crystal	space group	theory	remark	conduction-band effective mass [m_0]
Ca2AlTaO6	Fm-3m, No. 225	r2SCAN	-	0.79
In5P4As	Imm2, No. 44	LDA	doubtful: the gap is so narrow that the bands may be inverted	0.02
LaYAg2Te4	P2_1, No. 4	HISS	-	0.52
Zn5S2Te3	Imm2, No. 44	PBEsol	-	0.11